{"compound": "Cu4CrBr6Cl", "space_group": "F-43m", "method": "r2SCAN+U", "calculated density [g/cm³]": 4.28, "energy relative to competing phases [meV/atom]": 67, "total density of states (TDOS) at EF [per eV per atom]": 0.21}
{"compound": "Pd4Pt3Cu4", "space_group": "C2/m", "method": "DFT-LDA", "calculated density [g/cm³]": 14.36, "total density of states (TDOS) at EF [per eV per atom]": 0.93}
{"compound": "BiMnAsO6", "space_group": "P312", "method": "r2SCAN+U", "calculated density [g/cm³]": 6.82, "energy relative to competing phases [meV/atom]": -6}
{"compound": "Y2Co3Sn", "space_group": "P63/mmc", "method": "DFT (PBEsol)", "calculated density [g/cm³]": 7.88, "total density of states (TDOS) at EF [per eV per atom]": 0.60}
{"compound": "CaLaIn4", "space_group": "P63/mmc", "method": "r2SCAN meta-GGA", "calculated density [g/cm³]": 6.23, "energy relative to competing phases [meV/atom]": 32, "cohesive energy of the solid [eV atom⁻¹]": 3.20, "total density of states (TDOS) at EF [per eV per atom]": 0.64}
{"compound": "Hf2Zr3Sb3", "space_group": "P63/mcm", "method": "r2SCAN meta-GGA", "calculated density [g/cm³]": 9.30, "energy relative to competing phases [meV/atom]": 4, "cohesive energy of the solid [eV atom⁻¹]": 5.36, "total density of states (TDOS) at EF [per eV per atom]": 0.69}
{"compound": "YMn6Sn6", "space_group": "P6/mmm", "method": "r2SCAN meta-GGA", "calculated density [g/cm³]": 7.35, "energy relative to competing phases [meV/atom]": 4, "cohesive energy of the solid [eV atom⁻¹]": 3.50, "total density of states (TDOS) at EF [per eV per atom]": 0.63}
{"compound": "Y3Mn2N5", "space_group": "Immm", "method": "r2SCAN meta-GGA", "calculated density [g/cm³]": 5.94, "energy relative to competing phases [meV/atom]": 61, "cohesive energy of the solid [eV atom⁻¹]": 5.63, "total density of states (TDOS) at EF [per eV per atom]": 0.04}
{"compound": "Mg2PtIn2", "space_group": "Pn-3m", "method": "DFT (PBE)", "calculated density [g/cm³]": 6.35, "energy relative to competing phases [meV/atom]": 141, "cohesive energy of the solid [eV atom⁻¹]": 2.91, "total density of states (TDOS) at EF [per eV per atom]": 0.61}
{"compound": "lutetium tantalate", "space_group": "P2/c", "method": "DFT (PBE)", "calculated density [g/cm³]": 9.14, "energy relative to competing phases [meV/atom]": -57, "cohesive energy of the solid [eV atom⁻¹]": 7.35, "expt.": "LuTaO4 (phase not stated): density 9.75 g/cm³"}
{"compound": "NiGaSi", "space_group": "I4/mmm", "method": "r2SCAN meta-GGA", "calculated density [g/cm³]": 6.24, "cohesive energy of the solid [eV atom⁻¹]": 4.32, "total density of states (TDOS) at EF [per eV per atom]": 0.235}
{"compound": "BaAlSn", "space_group": "P63/mmc", "method": "r2SCAN meta-GGA", "calculated density [g/cm³]": 4.81, "energy relative to competing phases [meV/atom]": 4, "cohesive energy of the solid [eV atom⁻¹]": 3.53, "total density of states (TDOS) at EF [per eV per atom]": 0.55}
{"compound": "Sr2Mn2As2O", "space_group": "P-4m2", "method": "r2SCAN meta-GGA", "calculated density [g/cm³]": 4.96, "energy relative to competing phases [meV/atom]": 71, "cohesive energy of the solid [eV atom⁻¹]": 4.10}
{"compound": "LiOs2O6", "space_group": "P42/mnm", "method": "r2SCAN meta-GGA", "calculated density [g/cm³]": 8.40, "cohesive energy of the solid [eV atom⁻¹]": 5.22, "total density of states (TDOS) at EF [per eV per atom]": 0.42}
{"compound": "SO2", "space_group": "Aea2", "method": "r2SCAN+rVV10", "calculated density [g/cm³]": 2.09, "energy relative to competing phases [meV/atom]": -32, "cohesive energy of the solid [eV atom⁻¹]": 3.99, "expt.": "SO2 (phase not stated): density 1.928 g/cm³ (82 K)"}
{"compound": "Ta4C3O2", "space_group": "R-3m", "method": "r2SCAN+rVV10", "calculated density [g/cm³]": 12.89, "energy relative to competing phases [meV/atom]": 108, "cohesive energy of the solid [eV atom⁻¹]": 8.28, "total density of states (TDOS) at EF [per eV per atom]": 0.31}
{"compound": "Re3PdSi4", "space_group": "R3", "method": "r2SCAN meta-GGA", "calculated density [g/cm³]": 11.82, "energy relative to competing phases [meV/atom]": 125, "cohesive energy of the solid [eV atom⁻¹]": 5.97, "total density of states (TDOS) at EF [per eV per atom]": 0.44}
{"compound": "LuSF", "space_group": "R-3m", "method": "DFT (PBE)", "calculated density [g/cm³]": 6.66, "energy relative to competing phases [meV/atom]": 29, "cohesive energy of the solid [eV atom⁻¹]": 5.68, "expt.": "LuSF (hexagonal β, P63/mmc): density 6.73 g/cm³ (X-ray density)"}
{"compound": "ZrSeS2", "space_group": "Pm", "method": "r2SCAN+rVV10", "calculated density [g/cm³]": 4.46, "energy relative to competing phases [meV/atom]": 3, "cohesive energy of the solid [eV atom⁻¹]": 5.09}
{"compound": "BaMnIrO6", "space_group": "P-31c", "method": "r2SCAN+U", "calculated density [g/cm³]": 6.13, "energy relative to competing phases [meV/atom]": -24}
{"compound": "Sr2VH2O2", "space_group": "I4/mmm", "method": "r2SCAN meta-GGA", "calculated density [g/cm³]": 4.21, "energy relative to competing phases [meV/atom]": 119, "cohesive energy of the solid [eV atom⁻¹]": 4.40, "total density of states (TDOS) at EF [per eV per atom]": 0.26}
{"compound": "Nb2Ni2In", "space_group": "P4/mbm", "method": "r2SCAN meta-GGA", "calculated density [g/cm³]": 8.99, "energy relative to competing phases [meV/atom]": 24, "cohesive energy of the solid [eV atom⁻¹]": 5.09, "total density of states (TDOS) at EF [per eV per atom]": 0.71}
{"compound": "LiFeSiO4", "space_group": "I-4", "method": "r2SCAN+rVV10", "calculated density [g/cm³]": 3.08, "energy relative to competing phases [meV/atom]": 85, "cohesive energy of the solid [eV atom⁻¹]": 5.63}
{"compound": "Au4Al", "space_group": "P4/m", "method": "r2SCAN meta-GGA", "calculated density [g/cm³]": 14.93, "energy relative to competing phases [meV/atom]": 57, "cohesive energy of the solid [eV atom⁻¹]": 3.61, "total density of states (TDOS) at EF [per eV per atom]": 0.25, "expt.": "Au4Al (cubic): density 16.38 g/cm³ (X-ray density from lattice constant)"}